CrMn3Ni2 (space group #38), at 12 GPa
functional: MEAM (force field)
cell volume per atom: 11.2 A^3/atom

Pb5Cd2Se2Te5 (space group #160)
functional: DFT (r2SCAN)
cell length a: 4.458 Å
cell length c: 76.30 Å
density ρ: 7.803 g/cm3
average nearest-neighbour interatomic distance: 3.108 Å

Gd6Cu2ZnAg3 (space group #107)
functional: hybrid DFT (HSE06)
net spin moment: 3.68 μB per atom

YSeCl (space group #59)
functional: HSE06+D3
remark: doubtful
hole effective mass m_h* harmonically averaged over directions: 0.684 m_0

Fe8Mn3Pt2Ni3 (space group #38)
functional: SevenNet-0 (machine-learned potential)
remark: doubtful: it relaxed to a cell whose proportions differ from the given one's by over 8%
arithmetic mean of the Voigt and Reuss shear moduli: 65.43 GPa
Hill-averaged Young's modulus: 170.1 GPa
Poisson's ratio from the Hill-averaged bulk and shear moduli: 0.300
speed of sound (longitudinal, polycrystalline): 4.694 km s⁻¹
polycrystalline transverse sound velocity: 2.510 km s⁻¹
θ_D^el: 366.9 K

CO2 (carbon dioxide) (space group #180)
functional: hybrid DFT (HSE06)
cell length a: 4.233 Å
cell length c: 4.601 Å
density ρ: 3.071 g/cm3
average nearest-neighbour interatomic distance: 1.377 Å
measured: CO2 (dry ice, Pa-3): density = 1560 kg/m³

LiSnCl3 (lithium trichlorostannate) (space group #6)
functional: DFT-PBEsol
lowest zone-centre optic mode frequency (negative when imaginary): 36.75 cm-1
⟨ε_∞⟩: 3.487
polarization-averaged long-wavelength refractive index: 1.867

LuAlTa2N4O2 (space group #42)
functional: DFT-PBEsol
reflectance (589 nm): 33.35 %
refractive index n (λ = 589 nm): 3.606
optical extinction coefficient at a wavelength of 589 nm: 0.655
refractive index n (λ = 193 nm): 1.975
optical extinction coefficient at a wavelength of 193 nm: 1.663